Calculated properties

A freestanding [010]-oriented nanowire, 0.56 nm in diameter, of TiSi in Pnma (6 atoms per repeat, as Ti3Si3) was studied in RPBE on rescaled r2SCAN geometries, where its highest atom-resolved magnetic moment equals 0.88 μ_B, its min. on-site moment μ_min (negative if antiparallel to μ_max) equals -0.06 μ_B and its net total of the atom-resolved magnetic moments (6-atom cell) equals 1.33 μ_B.

An O atom (in C9H21O6Ti; bonded to 2 O) of the adsorbed product of the step O-Ti(OiPr)3* + O3 → O-Ti(OiPr)2(OCMe2-OOOH)* (earlier: Ti(OiPr)4 binds at O-H and loses OiPr as iPrOH) on TiO2(001) (anatase, hydroxylated, terminal OH at 4.7 nm⁻²) (coverage 0.78 per nm²) was studied in r2SCAN+rVV10 (remark: the real surface's full reconstruction is left out; the product may have lower forms), where its minimum bond distance r_min(O–O) equals 1.38 Å, its maximum O–O bond length equals 1.52 Å and its height above the topmost non-hydrogen atom of the adsorbate-free surface equals 3.0 Å.

CN adsorbed on O-precovered Mo(110) with 10.7 O atoms per nm² (1.12 nm² cell) was studied in r2SCAN+rVV10//rev-vdW-DF2 (remark: the same calculation in rev-vdW-DF2 missed its lab check on clean surfaces; the layer has a lower arrangement that the search missed), where its energy of formation from CH4(g), NH3(g) and H2(g) equals 1.36 eV and its adsorption energy penalty vs. the clean surface (positive = weaker binding) equals 0.80 eV.

The reaction [C5H7O2]* + Hf(MeCp)2Me(OMe) → Me* + [C5H7O2]Hf(MeCp)2(OMe)* (Hf(MeCp)2Me(OMe) = methoxo(methyl)bis(methylcyclopentadienyl)hafnium) at a full inhibitor layer of acetylacetone (enol) (bound by Hacac → C5H7O2* + ½ H2; 2.7 per nm²) on clean (110) facet of W (1.48 nm² cell) was studied in optB88-vdW//r2SCAN+rVV10 (remark: not checked against measurements), where its ΔE_rxn (separated reactants → adsorbed products) equals 0.07 eV.

Within HSE06, a gallium–oxygen divacancy (V_Ga–V_O) in ZnGaInO4 in P2/m (with its cations ordered, on the O site with 2 Ga + 2 Zn neighbours at a mean 1.99 Å, net spin 1 μB at charge +2 and 2 μB at charge +1, in a metastable form at charge +2) (remark: may be a broken-symmetry spin state; one charge is never the lowest (negative U)) is found to have a trap level Et − Ev (1+/2+) of 0.33 eV and a trap depth Ec − Et (1+/2+) of 2.69 eV.

Within LAK + Boltzmann transport, C54 TiSi2(001) under a thin melt-quenched SiOCH layer (layer of 53 atoms per nm², mean of 2 samples, 157 Å² surface cell, with a the shortest axis and c the longest) (remark: the same calculation in r2SCAN missed its lab check on pure metals; a learned potential made the layer; the bare face reconstructs in this cell) is found to have a diffusivity of surface scattering, 1 - p (0 if perfectly specular) of 0.788, a current-direction-averaged slope of film resistivity versus inverse thickness per surface, thick-film limit of 12.90 μΩ cm nm, a surface-scattering contribution to the resistivity–thickness product per surface, thick-film limit, current along [100] of 14.12 μΩ cm nm and a surface-scattering contribution to the resistivity–thickness product per surface, thick-film limit, current along [010] of 11.66 μΩ cm nm.

Within r2SCAN, an O atom (bonded to 3 Ga at 1.86 to 1.94 Å) in amorphous In-Ga-O with In:Ga = 1:1 (defect-free, quenched sample 1) (remark: such values missed their lab check; a learned potential made the glass) is found to have a ¹⁷O NMR quadrupolar coupling parameter C_Q of 6.49 MHz and an electric-field-gradient (EFG) asymmetry η of 0.35.

the Si-terminated Mo3Si(110) slab with one F atom substituted for Si in its uppermost atomic plane (F relaxes off the site) was studied in BEEF-vdW on rescaled rev-vdW-DF2 geometries (remark: the same calculation in rev-vdW-DF2 missed its lab check on pure metals), where its formation energy of substitutional F on the Si site relative to HF(g) − 1/2 H2(g) and Si(s) equals 1.19 eV and its energy of the impurity at this site relative to the same kind of site 3.2 Å deep (negative means more stable here) equals -3.77 eV.

Si(CH2SiH3)(OH)2–NHSiH3 + H2O (aqueous Si–N cleavage assisted by H3PO4, SiCN cluster model) (3 further explicit waters, etchant at 1 mol/L, associative path) was studied in ωB97M-V/C-PCM//B3LYP-D4 (remark: this method missed its lab check; the change with temperature is unreliable; ωB97M-V's Si-N barriers are far below those from measured etch rates), where its log10 of the reaction rate per bond in 1/s from the Eyring equation at 80 °C with 1 M etchant equals 4.4 and its log10 of the reaction rate per bond in 1/s from the Eyring equation at 160 °C with 1 M etchant equals 4.0.

A Zn atom (neighbours O at 1.96, 1.96 and 1.98 Å; H at 1.65 Å; nearest metal Ga at 3.03 Å; 1.65 Å from the defect) at an O vacancy holding one H (charge -1; as H on metal; the missing O was bonded to 1 In, 1 Ga and 1 Zn; nearest metals Ga at 1.4 Å, In at 1.8 Å, Zn at 2.2 Å, In at 3.2 Å and Zn at 3.3 Å) in amorphous phase of In-Ga-Zn-O with 4:2:3 cation stoichiometry was studied in HSE06 ΔSCF on r2SCAN geometries (remark: not checked against measurements; a learned potential made the glass; it may ionize in a larger cell; metals trap two of the electrons, and in HSE06 such forms are almost never as stable as charge +1; without the cell's charged background, about 0.2 eV higher per unit of positive charge), where its zinc 2p core-level binding energy minus its mean value in the film without defects equals -0.23 eV.

Within RPBE//r2SCAN+rVV10, the reaction O-WCl4* + AlHMe2 → O-WHCl3* + AlMe2Cl (ligand swap with a co-reactant; following O-H* + WCl5 → O-WCl4* + HCl; the grafted W is bonded to one O and one OH of the surface) on α-cristobalite SiO2(101) with 4.9 single silanols per nm² (1.63 nm² cell) (remark: not checked against measurements) is found to have a pre-reaction adsorption energy, negative when bound of -1.30 eV, a reaction energy from separated reactants to separated products of -1.20 eV, a reaction energy at the most stable site found, from separated reactants to separated products of -0.86 eV, a reaction energy excluding product desorption (separated reactants to adsorbed products) of -1.23 eV and an energy cost of desorbing the gaseous product from the surface of 0.03 eV.

Within ωB97M-V//r2SCAN+rVV10, acetic acid adsorbed on bare Cu2O(111) (coverage 0.81 per nm², intact) is found to have an E_ads (negative for stable adsorption) of -1.71 eV.